crystal; system; functional; remark; isotropic hyperfine coupling constant of ¹⁷⁷Hf [MHz]; axial part (A∥ − A_iso)/2 of the ¹⁷⁷Hf hyperfine tensor [MHz]
monoclinic hafnium dioxide; N_{O}-Si_{Hf} pair, charge 0, spin 1/2, on the O site with 4 Hf at a mean 2.20 Å, about C1 symmetry, nucleus: Hf with 6 O at 2.01 to 2.30 Å and 1 N at 2.38 Å, 2.38 Å from the atom with the most spin; hybrid DFT (HSE06); "this charge is never the stable one; the isotropic part lacks core polarization"; -3.90; 1.02